Computed values

rutile manganous fluoride (P42/mnm, tetragonal) by PBEsol+U, on the crystal relaxed again in that, with a U of 3.9 eV on Mn (remark: the highest polar mode's) => frequency of the q = 0 transverse optical mode 348 cm⁻¹
rubidium chlorate (R3m, rhombohedral) by revPBE (remark: it relaxed far from the starting structure; the highest polar mode's) => frequency of the q = 0 transverse optical mode 901 cm⁻¹
ZB gallium monoarsenide by r²SCAN0 => frequency of the q = 0 transverse optical mode 275 cm⁻¹ [experiment: zone-centre TO phonon = 268.2 cm⁻¹ (zincblende, 298 K, semi-insulating, IR reflectance)]
orthorhombic aluminium tungstate by BLYP (remark: the highest polar mode's) => frequency of the q = 0 transverse optical mode 997 cm⁻¹
rock-salt potassium iodide by PET-OMat, harmonic, on a structure that the potential relaxed and DFT didn't => frequency of the q = 0 transverse optical mode 87.2 cm⁻¹ [experiment: zone-centre TO phonon = 101 cm⁻¹ (rock-salt, single crystal, from assignment of second-order Raman spectra)]
rock-salt PbTe (Fm-3m) by r²SCAN+rVV10 => frequency of the q = 0 transverse optical mode 34.7 cm⁻¹ [experiment: zone-centre TO phonon = 32 cm⁻¹]
rock-salt barium monoselenide (Fm-3m, cubic) by PBEsol => frequency of the q = 0 transverse optical mode 107 cm⁻¹ [experiment: zone-centre TO phonon = 100 cm⁻¹]
NaCl-type ytterbium(II) sulfide by B3LYP => frequency of the q = 0 transverse optical mode 170 cm⁻¹ [experiment: zone-centre TO phonon = 203 cm⁻¹ (77 K, IR)]
rock-salt titanium(III) nitride (Fm-3m, cubic) by HSE06+D3 => frequency of the q = 0 transverse optical mode 588 cm⁻¹
zinc-blende gallium(III) antimonide (F-43m, cubic) by PBEsol => frequency of the q = 0 transverse optical mode 220 cm⁻¹ [experiment: zone-centre TO phonon = 6.92 THz, or 231 cm⁻¹ (cubic)]
barium manganese trioxide (P63mc, hexagonal) by PBE (remark: the highest polar mode's) => frequency of the q = 0 transverse optical mode 645 cm⁻¹
alpha-KHF2 (I4/mcm) by PBE0 (remark: the highest polar mode's) => frequency of the q = 0 transverse optical mode 1368 cm⁻¹